Relaxed structures from a DFT study of an Al vacancy near the interface of SiO2 on the polar faces of Al0.25Ga0.75N

They can include metastable forms and reference structures, such as a clean host or a free molecule. Learned potentials proposed many of the starting structures, and made any amorphous part.

A periodic cell (Al19Ga59H6N75O73Si33, charge -1, net moment 2 μB), relaxed in HSE06:
265
Lattice="11.4786 0 0 -0.4415 11.4701 0 0.8757 -0.6175 24.9292" pbc="T T T"
N 2.287 8.832 0.401
N 8.508 7.163 0.457
N 4.638 11.082 0.54
N 9.412 4.146 0.665
N 6.252 4.886 0.705
N 3.296 5.711 0.684
N 0.169 6.432 0.689
N 5.423 7.936 0.675
N 1.044 3.384 0.845
N 10.758 9.554 0.832
N 7.792 10.332 0.81
N 1.889 0.402 0.855
N 10.382 1.128 0.917
N 7.233 1.904 0.854
N 4.142 2.699 0.939
Ga 4.086 9.312 1.11
Ga 8.031 5.393 1.231
Ga 1.933 7.018 1.247
Ga 10.305 7.699 1.22
Ga 7.22 8.506 1.226
Ga 6.8 0.087 1.327
Ga 3.754 0.855 1.296
Ga 11.162 4.686 1.332
Al 1.054 10.056 1.274
Ga 9.02 2.387 1.399
Ga 2.799 3.979 1.428
Al 5.021 6.158 1.409
Al 9.494 10.85 1.422
Al 0.603 1.647 1.454
Ga 5.916 3.179 1.497
N 7.477 8.551 3.137
N 3.876 9.455 3.064
N 8.05 5.42 3.216
N 4.977 6.034 3.216
N 1.977 6.998 3.228
N 10.309 7.702 3.197
N 1.085 9.981 3.189
N 6.785 0.08 3.276
N 3.725 0.87 3.268
N 0.631 1.63 3.314
N 8.987 2.388 3.341
N 11.171 4.675 3.276
N 9.462 10.799 3.293
N 5.932 3.167 3.401
N 2.783 3.976 3.354
Ga 1.958 0.323 3.872
Ga 10.34 1.121 3.928
Ga 4.13 2.676 3.935
Ga 1.033 3.423 3.943
Ga 9.396 4.191 3.922
Al 6.304 4.975 3.887
Al 3.305 5.741 3.876
Ga 0.19 6.456 3.869
Ga 8.568 7.148 3.89
Al 2.332 8.725 3.879
Ga 10.775 9.488 3.86
Ga 7.681 10.323 3.92
Ga 4.592 11.068 3.914
Ga 7.222 1.867 3.966
N 1.946 0.331 5.817
N 6.356 4.934 5.788
N 3.22 5.736 5.784
N 0.202 6.44 5.843
N 8.559 7.216 5.821
N 2.396 8.73 5.782
N 10.776 9.504 5.806
N 10.329 1.105 5.86
N 7.204 1.818 5.901
N 4.121 2.647 5.878
N 0.995 3.431 5.874
N 9.449 4.202 5.868
N 7.641 10.318 5.852
N 4.605 11.016 5.856
Ga 5.008 6.168 6.42
Al 1.947 6.969 6.421
N 5.428 8.015 6.351
Al 4.107 9.285 6.437
Al 6.77 0.073 6.492
Ga 3.703 0.846 6.481
Ga 0.624 1.615 6.474
Ga 8.989 2.388 6.461
Ga 5.909 3.172 6.488
Ga 2.781 3.954 6.452
Al 11.19 4.687 6.452
Ga 8.08 5.449 6.52
Ga 10.326 7.729 6.466
Ga 7.26 8.508 6.453
Ga 1.057 10.026 6.458
Ga 9.444 10.78 6.46
N 11.187 4.666 8.334
N 1.946 6.964 8.324
N 6.761 0.094 8.384
N 3.671 0.894 8.433
N 0.651 1.574 8.414
N 8.982 2.38 8.378
N 5.876 3.214 8.444
N 2.809 3.918 8.387
N 10.294 7.763 8.409
Al 5.444 7.992 8.401
N 7.242 8.5 8.436
N 4.102 9.314 8.356
N 1.059 10.092 8.418
N 9.443 10.771 8.391
N 8.038 5.445 8.472
N 5.052 6.159 8.461
Al 4.119 2.682 8.94
Ga 0.136 6.46 8.941
Ga 2.376 8.764 8.948
Al 1.956 0.365 9.046
Ga 10.315 1.1 8.981
Ga 7.21 1.899 9.028
Ga 1.038 3.389 9.031
Ga 9.417 4.167 9.017
Ga 3.293 5.682 9.049
Ga 7.663 10.275 9.029
Ga 8.525 7.239 9.134
Ga 10.779 9.535 9.083
Ga 4.557 11.047 9.056
Al 6.318 4.95 9.153
N 4.086 2.727 10.778
N 10.3 1.114 10.885
N 9.435 4.107 10.926
N 0.164 6.485 10.863
N 2.361 8.688 10.874
N 7.688 10.285 10.941
N 1.984 0.385 10.995
N 7.255 1.909 10.977
N 0.991 3.31 10.972
N 3.207 5.717 11.029
N 4.527 11.027 11.033
N 6.314 4.933 11.114
N 8.538 7.246 11.07
N 10.83 9.583 11.082
Al 1.887 6.951 11.185
Ga 6.789 0.105 11.533
Ga 3.793 0.998 11.481
Al 9.022 2.373 11.549
Ga 11.2 4.674 11.515
N 5.331 8.09 11.472
Ga 9.425 10.823 11.541
Al 0.551 1.545 11.552
Ga 5.822 3.09 11.577
Ga 1.186 10.046 11.593
Ga 2.749 3.898 11.65
Ga 8.156 5.41 11.666
Ga 10.333 7.741 11.742
Ga 7.174 8.529 11.738
Al 3.97 9.31 11.688
Ga 4.979 6.251 11.857
O 5.079 2.005 13.036
O 2.625 9.755 13.128
O 11.729 1.001 13.185
O 9.325 2.171 13.243
H 2.76 3.753 13.174
O 6.952 -0.073 13.303
O 11.375 5.13 13.26
H 10.604 7.842 13.253
O 8.689 5.238 13.386
O 7.655 8.942 13.481
O 4.919 5.898 13.682
O 9.102 11.085 13.743
Si 10.307 1.118 13.948
Si 7.532 10.425 14.049
Si 10.077 5.236 14.188
Si 5.202 2.287 14.639
O 3.283 7.692 14.623
Si 2.992 9.271 14.674
O 6.393 3.404 14.79
O 4.373 10.048 14.914
Si 4.103 6.331 14.986
O 3.736 2.752 15.147
O 10.076 6.557 15.168
O 10.17 4.026 15.255
O 2.925 5.252 15.32
O 10.619 1.476 15.493
O 5.585 1.02 15.554
O 6.918 10.49 15.564
O 1.152 3.215 15.721
Si 2.677 3.745 15.846
O 1.879 9.527 15.822
Si 5.367 10.922 15.836
O 7.733 5.594 15.898
Si 11.063 2.956 16.027
Si 7.116 4.077 16.075
Si 8.933 6.665 16.282
O 5.011 6.571 16.358
O 8.624 8.259 16.534
O 10.909 9.645 16.641
O 8.137 3.023 16.753
O 5.923 4.266 17.159
Si 0.956 9.381 17.152
Si 9.464 9.389 17.348
O 4.889 10.579 17.337
O 2.983 3.744 17.414
O 10.617 3.049 17.596
O 8.612 10.743 17.633
Si 5.572 5.757 17.673
O 9.447 6.167 17.737
O 1.063 7.926 17.902
Si 9.062 2.967 18.088
O 1.415 10.528 18.223
O 6.901 6.274 18.5
O 4.38 5.614 18.746
Si 3.121 4.591 18.756
O 9.874 8.913 18.844
Si 5.367 -0.458 18.889
O 8.861 1.587 18.881
Si 8.413 5.776 18.919
Si 8.464 0.035 18.958
O 1.817 5.528 18.956
O 4.486 0.893 19.104
O 8.574 4.166 19.08
O 6.894 -0.083 19.168
Si 1.376 7.053 19.256
Si 1.675 -0.383 19.745
O 3.368 3.425 19.832
O 4.435 9.728 19.771
O 2.101 1.16 19.956
O 2.606 7.795 19.989
Si 3.579 1.845 20.072
O 11.571 6.883 20.248
Si 9.95 9.843 20.176
O 11.18 10.877 20.17
O 8.896 6.508 20.27
O 8.653 10.78 20.264
Si 3.26 9.092 20.695
O 2.126 10.238 20.785
Si 10.184 7.125 21.033
O 10.052 8.717 21.308
O 4.337 1.88 21.49
O 5.797 -0.252 22.068
O 3.629 8.647 22.216
O 10.103 6.455 22.532
Si 5.251 1.157 22.582
O 5.367 4.193 23.197
O 1.541 7.312 23.224
O 6.153 8.638 23.16
O 11.486 4.282 23.267
O 2.774 4.716 23.3
O 6.444 1.938 23.351
O 10.227 1.916 23.358
O 8.794 4.093 23.354
O 7.413 6.259 23.378
O 8.237 -0.569 23.519
O 1.564 0.881 23.5
O 4.699 6.607 23.52
Si 2.683 8.379 23.528
Ga 6.05 10.385 23.497
O 8.751 8.324 23.558
O 2.008 9.869 23.645
O 10.363 10.346 23.605
O 4.138 0.647 23.722
Ga 7.028 3.716 23.713
Ga 1.209 5.564 23.667
Si 8.971 6.735 23.655
Si 10.221 3.458 23.779
Si 4.221 5.073 23.825
Si 6.163 7.23 23.824
Ga 11.298 0.592 23.872
Si 2.728 -0.059 24.029
Si 8.89 9.857 23.976
H 11.579 9.035 24.743
H 8.075 1.265 24.76
H 1.946 2.744 24.751
H 5.113 2.125 24.857

A periodic cell (Al19Ga59H6N75O73Si33, charge -2, net moment 1 μB), relaxed in HSE06:
265
Lattice="11.4786 0 0 -0.4415 11.4701 0 0.8757 -0.6175 24.9292" pbc="T T T"
N 2.286 8.834 0.405
N 8.506 7.178 0.468
N 4.638 11.084 0.547
N 9.409 4.152 0.661
N 6.251 4.89 0.705
N 3.29 5.71 0.683
N 0.164 6.437 0.693
N 5.419 7.935 0.682
N 1.042 3.385 0.849
N 10.756 9.561 0.838
N 7.79 10.343 0.806
N 1.889 0.403 0.861
N 10.381 1.133 0.921
N 7.232 1.909 0.858
N 4.143 2.699 0.946
Ga 4.096 9.307 1.123
Ga 8.03 5.409 1.237
Ga 10.292 7.706 1.242
Ga 6.807 0.088 1.339
Ga 3.758 0.854 1.306
Ga 11.157 4.69 1.336
Ga 1.93 7.016 1.252
Al 1.052 10.054 1.283
Ga 9.018 2.393 1.405
Ga 2.799 3.98 1.433
Al 5.019 6.165 1.42
Ga 7.218 8.517 1.359
Al 9.485 10.852 1.438
Al 0.601 1.648 1.462
Ga 5.918 3.186 1.504
N 3.869 9.457 3.069
N 8.048 5.429 3.214
N 4.952 5.988 3.214
N 1.977 6.99 3.232
N 10.321 7.694 3.209
N 7.346 8.534 3.206
N 1.089 9.979 3.194
N 6.795 0.082 3.282
N 3.728 0.867 3.276
N 0.634 1.63 3.32
N 8.991 2.398 3.346
N 11.17 4.673 3.28
N 9.476 10.819 3.302
N 5.937 3.16 3.408
N 2.772 3.962 3.359
Ga 8.498 7.223 3.849
Ga 10.76 9.485 3.85
Ga 1.96 0.319 3.87
Ga 10.337 1.119 3.927
Ga 4.133 2.675 3.932
Ga 1.025 3.42 3.943
Ga 9.386 4.21 3.917
Al 6.304 4.978 3.878
Al 3.295 5.725 3.874
Ga 0.18 6.46 3.868
Al 2.331 8.717 3.877
Ga 7.676 10.24 3.88
Ga 4.608 11.059 3.904
Ga 7.229 1.856 3.962
N 1.945 0.329 5.821
N 6.355 4.931 5.787
N 3.212 5.729 5.787
N 0.201 6.436 5.85
N 8.556 7.215 5.815
N 2.392 8.725 5.785
N 10.773 9.502 5.807
N 7.641 10.32 5.847
N 10.327 1.107 5.866
N 7.203 1.819 5.904
N 4.12 2.645 5.881
N 0.992 3.428 5.879
N 9.447 4.203 5.87
N 4.604 11.013 5.855
Ga 2.778 3.948 6.447
Al 11.186 4.686 6.447
Ga 5.004 6.162 6.399
Al 1.942 6.964 6.418
Ga 10.313 7.724 6.448
N 5.416 8.008 6.36
Ga 7.251 8.507 6.409
Al 4.103 9.284 6.426
Ga 1.05 10.021 6.446
Ga 9.433 10.777 6.442
Al 6.777 0.067 6.476
Ga 3.705 0.841 6.472
Ga 0.62 1.612 6.466
Ga 8.987 2.39 6.452
Ga 5.911 3.171 6.479
Ga 8.08 5.459 6.504
N 11.184 4.661 8.334
N 1.944 6.96 8.329
N 6.758 0.092 8.378
N 3.669 0.889 8.433
N 0.647 1.572 8.412
N 8.979 2.38 8.377
N 5.873 3.211 8.444
N 2.806 3.913 8.388
N 10.289 7.758 8.403
Al 5.444 7.985 8.364
N 7.236 8.496 8.423
N 4.1 9.31 8.353
N 1.055 10.087 8.413
N 9.439 10.77 8.387
N 8.034 5.442 8.469
N 5.05 6.154 8.46
Al 4.117 2.678 8.932
Ga 0.129 6.457 8.929
Ga 2.376 8.762 8.937
Al 1.95 0.36 9.029
Ga 10.31 1.098 8.967
Ga 7.207 1.895 9.017
Ga 1.035 3.386 9.024
Ga 9.411 4.166 9.009
Ga 3.295 5.677 9.04
Ga 7.656 10.267 9.01
Ga 4.558 11.04 9.042
Al 6.316 4.948 9.144
Ga 8.516 7.238 9.118
Ga 10.772 9.529 9.061
N 4.083 2.72 10.777
N 10.296 1.112 10.877
N 9.431 4.106 10.924
N 0.16 6.481 10.857
N 2.359 8.685 10.869
N 7.68 10.28 10.931
N 1.973 0.377 10.983
N 7.253 1.905 10.971
N 0.988 3.307 10.97
N 3.206 5.712 11.028
N 4.523 11.021 11.028
N 6.311 4.931 11.114
N 8.531 7.244 11.063
N 10.823 9.576 11.07
Al 1.885 6.946 11.162
Ga 3.779 0.984 11.441
Ga 6.785 0.101 11.525
Al 0.545 1.542 11.542
Al 9.018 2.37 11.54
Ga 11.197 4.672 11.507
N 5.327 8.087 11.506
Ga 9.419 10.818 11.508
Ga 5.822 3.086 11.572
Ga 2.747 3.893 11.646
Ga 1.176 10.037 11.569
Ga 8.154 5.408 11.659
Ga 10.327 7.736 11.729
Ga 7.17 8.526 11.736
Al 3.965 9.305 11.69
Ga 4.977 6.247 11.858
O 5.101 2.027 13.043
O 2.629 9.742 13.129
O 11.728 1.005 13.179
O 9.323 2.173 13.238
H 2.757 3.751 13.172
H 10.598 7.837 13.241
O 6.95 -0.077 13.297
O 11.374 5.125 13.255
O 8.689 5.247 13.385
O 7.662 8.943 13.479
O 4.921 5.888 13.688
O 9.101 11.089 13.755
Si 10.305 1.119 13.941
Si 7.535 10.427 14.044
Si 10.078 5.239 14.184
Si 5.216 2.299 14.641
O 3.304 7.697 14.647
Si 2.997 9.272 14.675
O 6.406 3.415 14.805
O 4.366 10.067 14.922
Si 4.115 6.329 14.994
O 3.749 2.76 15.153
O 10.082 6.558 15.169
O 10.174 4.032 15.256
O 2.928 5.258 15.332
O 10.623 1.482 15.486
O 5.598 1.032 15.559
O 6.918 10.49 15.56
O 1.16 3.218 15.721
Si 2.685 3.749 15.849
O 1.876 9.521 15.82
Si 5.372 10.932 15.838
O 7.744 5.594 15.911
Si 11.069 2.959 16.022
Si 7.13 4.078 16.09
Si 8.943 6.667 16.287
O 5.027 6.56 16.366
O 8.628 8.26 16.536
O 10.91 9.648 16.644
O 8.152 3.021 16.761
O 5.942 4.261 17.181
Si 0.958 9.38 17.154
O 4.902 10.586 17.341
O 2.99 3.745 17.418
Si 9.465 9.392 17.351
O 10.631 3.049 17.594
O 8.611 10.745 17.634
Si 5.585 5.754 17.686
O 9.46 6.172 17.742
O 1.057 7.927 17.91
Si 9.078 2.967 18.095
O 1.424 10.531 18.217
O 6.915 6.274 18.511
Si 3.127 4.593 18.761
O 4.389 5.612 18.754
O 9.872 8.914 18.845
Si 5.372 -0.453 18.894
O 8.877 1.587 18.887
Si 8.43 5.78 18.93
Si 8.471 0.036 18.965
O 1.824 5.531 18.953
O 4.49 0.898 19.101
O 8.593 4.169 19.084
O 6.899 -0.073 19.174
Si 1.378 7.054 19.264
Si 1.68 -0.382 19.741
O 3.37 3.425 19.835
O 4.438 9.733 19.772
O 2.107 1.161 19.949
O 2.614 7.8 19.982
Si 3.585 1.845 20.077
Si 9.958 9.842 20.179
O 11.181 10.884 20.151
O 8.911 6.512 20.277
O 11.578 6.873 20.259
O 8.657 10.775 20.267
Si 3.264 9.093 20.701
O 2.125 10.237 20.778
Si 10.196 7.123 21.058
O 10.082 8.719 21.306
O 4.343 1.875 21.49
O 5.789 -0.258 22.079
O 3.629 8.643 22.216
Si 5.252 1.153 22.593
O 10.1 6.463 22.553
O 5.362 4.191 23.196
O 1.546 7.314 23.219
O 6.146 8.637 23.165
O 10.244 1.921 23.347
O 8.787 4.069 23.335
O 11.481 4.291 23.261
O 2.772 4.725 23.294
O 6.443 1.939 23.351
O 7.42 6.268 23.391
O 8.234 -0.559 23.509
O 1.565 0.878 23.498
O 4.703 6.607 23.518
O 8.754 8.348 23.53
Si 2.688 8.377 23.538
Ga 6.052 10.383 23.514
O 2.02 9.872 23.639
O 10.358 10.357 23.596
O 4.133 0.657 23.726
Ga 7.026 3.723 23.723
Ga 1.206 5.568 23.68
Si 8.968 6.768 23.684
Si 10.218 3.461 23.776
Si 4.22 5.077 23.827
Si 6.166 7.234 23.846
Ga 11.298 0.594 23.885
Si 2.728 -0.058 24.038
Si 8.885 9.868 23.987
H 11.571 9.039 24.749
H 8.074 1.268 24.764
H 1.943 2.743 24.756
H 5.114 2.126 24.865

A periodic cell (Al19Ga59H6N75O73Si33, charge -3), relaxed in HSE06:
265
Lattice="11.4786 0 0 -0.4415 11.4701 0 0.8757 -0.6175 24.9292" pbc="T T T"
N 2.278 8.83 0.409
N 8.507 7.175 0.469
N 4.636 11.077 0.554
N 9.409 4.148 0.66
N 6.251 4.887 0.706
N 3.29 5.71 0.684
N 0.164 6.436 0.697
N 5.421 7.933 0.683
N 10.754 9.563 0.842
N 7.785 10.342 0.806
N 1.887 0.396 0.868
N 10.377 1.13 0.928
N 7.23 1.907 0.861
N 1.041 3.382 0.855
N 4.137 2.694 0.954
Ga 8.029 5.408 1.236
Ga 10.291 7.708 1.247
Ga 6.795 0.084 1.349
Ga 3.76 0.84 1.336
Ga 11.158 4.69 1.34
Ga 1.935 7.027 1.258
Ga 4.098 9.307 1.255
Al 1.058 10.045 1.313
Ga 9.012 2.391 1.41
Ga 2.801 3.982 1.441
Al 5.021 6.173 1.426
Ga 7.202 8.513 1.367
Al 9.477 10.847 1.447
Al 0.6 1.643 1.47
Ga 5.912 3.183 1.508
N 3.901 9.416 3.108
N 8.048 5.421 3.214
N 4.955 5.958 3.212
N 1.974 7.002 3.233
N 10.321 7.687 3.212
N 7.373 8.525 3.204
N 1.033 9.982 3.215
N 6.777 0.079 3.286
N 3.716 0.902 3.293
N 0.625 1.631 3.327
N 11.166 4.676 3.284
N 9.452 10.821 3.309
N 8.982 2.396 3.351
N 5.936 3.154 3.412
N 2.763 3.978 3.365
Ga 8.507 7.213 3.843
Al 2.386 8.765 3.832
Ga 10.744 9.486 3.849
Ga 1.961 0.309 3.86
Ga 10.329 1.116 3.923
Ga 4.124 2.681 3.93
Ga 1.022 3.42 3.939
Ga 9.385 4.206 3.914
Al 6.305 4.965 3.873
Al 3.293 5.744 3.864
Ga 0.192 6.469 3.86
Ga 7.651 10.237 3.871
Ga 4.56 10.989 3.861
Ga 7.214 1.839 3.957
N 1.936 0.33 5.823
N 6.354 4.926 5.787
N 3.206 5.733 5.787
N 8.552 7.207 5.815
N 2.38 8.727 5.781
N 10.755 9.5 5.813
N 7.629 10.317 5.847
N 10.318 1.106 5.868
N 7.197 1.817 5.906
N 4.114 2.651 5.888
N 0.986 3.429 5.88
N 9.442 4.201 5.872
N 0.196 6.434 5.852
N 4.595 11.016 5.852
Ga 8.978 2.388 6.444
Ga 2.773 3.952 6.438
Al 11.181 4.686 6.44
Ga 5 6.159 6.377
Al 1.937 6.975 6.403
Ga 10.307 7.721 6.438
N 5.415 8 6.358
Ga 7.246 8.503 6.39
Al 4.098 9.28 6.383
Ga 1.045 10.014 6.422
Ga 9.419 10.775 6.432
Al 6.758 0.064 6.459
Ga 3.704 0.837 6.452
Ga 0.614 1.611 6.453
Ga 5.904 3.167 6.472
Ga 8.075 5.455 6.499
N 11.175 4.658 8.332
N 1.937 6.956 8.329
Al 5.437 7.981 8.333
N 4.096 9.303 8.336
N 6.75 0.091 8.372
N 3.66 0.888 8.432
N 0.636 1.574 8.406
N 8.97 2.38 8.375
N 5.866 3.209 8.444
N 2.798 3.912 8.387
N 10.278 7.752 8.399
N 7.228 8.492 8.418
N 1.044 10.082 8.404
N 9.427 10.769 8.385
N 8.028 5.438 8.469
N 5.046 6.152 8.456
Al 4.111 2.677 8.921
Ga 0.121 6.454 8.916
Ga 2.373 8.763 8.914
Al 1.936 0.355 9
Ga 10.301 1.098 8.953
Ga 7.199 1.891 9.007
Ga 1.029 3.385 9.014
Ga 9.403 4.164 9.003
Ga 3.292 5.676 9.028
Ga 10.762 9.524 9.036
Ga 7.642 10.263 8.996
Ga 4.552 11.03 9.017
Al 6.309 4.947 9.138
Ga 8.505 7.236 9.111
N 4.076 2.714 10.775
N 0.153 6.478 10.849
N 10.287 1.111 10.87
N 9.425 4.104 10.924
N 2.354 8.685 10.856
N 7.666 10.275 10.924
N 1.951 0.369 10.962
N 7.247 1.901 10.966
N 0.983 3.304 10.966
N 3.203 5.709 11.026
N 4.515 11.013 11.018
N 6.304 4.928 11.114
Al 1.881 6.944 11.133
N 8.522 7.241 11.061
N 10.809 9.568 11.053
Ga 3.754 0.965 11.38
Ga 6.773 0.099 11.517
Al 0.535 1.541 11.529
Al 9.009 2.367 11.533
Ga 11.193 4.671 11.498
N 5.318 8.086 11.531
Ga 1.158 10.028 11.527
Ga 9.409 10.814 11.473
Ga 5.817 3.082 11.57
Ga 2.741 3.89 11.641
Ga 8.148 5.406 11.656
Ga 10.319 7.732 11.715
Ga 7.163 8.525 11.736
Al 3.954 9.301 11.691
Ga 4.971 6.243 11.858
O 5.134 2.058 13.055
O 2.647 9.723 13.129
O 11.724 1.011 13.171
O 9.319 2.176 13.234
H 2.751 3.751 13.169
O 11.37 5.123 13.25
H 10.593 7.837 13.228
O 6.946 -0.082 13.292
O 8.686 5.252 13.387
O 7.666 8.946 13.479
O 4.923 5.885 13.694
O 9.097 11.095 13.768
Si 10.302 1.122 13.934
Si 7.537 10.431 14.04
Si 10.078 5.243 14.179
Si 5.237 2.317 14.647
O 3.331 7.705 14.681
Si 3.009 9.277 14.678
O 6.421 3.435 14.827
O 4.364 10.093 14.937
Si 4.13 6.329 15.004
O 3.766 2.77 15.162
O 10.088 6.564 15.167
O 10.182 4.042 15.26
O 2.935 5.267 15.342
O 10.63 1.491 15.479
O 5.618 1.049 15.568
O 6.924 10.496 15.559
O 1.172 3.223 15.721
O 1.877 9.523 15.817
Si 5.383 10.947 15.844
Si 2.697 3.755 15.853
O 7.757 5.6 15.927
Si 11.079 2.964 16.018
Si 7.148 4.083 16.11
Si 8.957 6.674 16.292
O 5.048 6.547 16.376
O 8.638 8.266 16.541
O 10.917 9.656 16.651
O 8.172 3.023 16.771
O 5.968 4.257 17.211
Si 0.966 9.385 17.156
O 2.999 3.751 17.423
Si 9.472 9.4 17.358
O 4.924 10.597 17.351
O 10.65 3.049 17.594
O 8.615 10.752 17.642
Si 5.603 5.752 17.703
O 9.477 6.181 17.746
O 1.064 7.933 17.914
Si 9.1 2.97 18.103
O 1.437 10.538 18.213
O 6.932 6.279 18.522
Si 3.138 4.596 18.769
O 4.403 5.613 18.765
O 9.876 8.919 18.85
Si 5.385 -0.447 18.907
O 8.897 1.591 18.896
Si 8.451 5.789 18.938
Si 8.482 0.041 18.978
O 1.837 5.539 18.954
O 4.499 0.902 19.101
O 8.619 4.176 19.087
O 6.911 -0.059 19.189
Si 1.39 7.061 19.272
Si 1.694 -0.378 19.74
O 3.379 3.426 19.839
O 4.449 9.736 19.779
O 2.116 1.165 19.946
O 2.628 7.808 19.979
Si 3.596 1.846 20.085
O 11.192 10.889 20.14
Si 9.972 9.845 20.187
O 8.929 6.523 20.28
O 11.59 6.873 20.263
O 8.671 10.778 20.275
Si 3.277 9.096 20.718
O 2.136 10.24 20.774
Si 10.212 7.125 21.074
O 10.109 8.723 21.309
O 4.358 1.871 21.489
O 5.782 -0.271 22.097
O 3.632 8.638 22.225
Si 5.256 1.146 22.606
O 10.102 6.461 22.559
O 6.164 8.629 23.145
O 5.361 4.19 23.195
O 1.547 7.315 23.21
O 6.45 1.94 23.345
O 10.257 1.924 23.339
O 8.788 4.061 23.328
O 11.482 4.297 23.259
O 2.775 4.729 23.291
O 7.421 6.271 23.392
O 8.223 -0.566 23.504
O 1.565 0.873 23.506
O 4.705 6.607 23.518
O 8.77 8.35 23.524
Ga 6.037 10.365 23.544
Si 2.69 8.375 23.561
O 2.026 9.876 23.626
O 10.348 10.365 23.587
O 4.126 0.669 23.728
Ga 7.025 3.725 23.731
Ga 1.21 5.571 23.691
Si 8.966 6.771 23.693
Si 10.221 3.461 23.777
Si 4.222 5.08 23.833
Ga 11.299 0.594 23.898
Si 6.164 7.241 23.86
Si 2.729 -0.061 24.05
Si 8.878 9.871 23.989
H 8.069 1.262 24.767
H 1.943 2.737 24.763
H 11.574 9.041 24.753
H 5.1 2.119 24.873
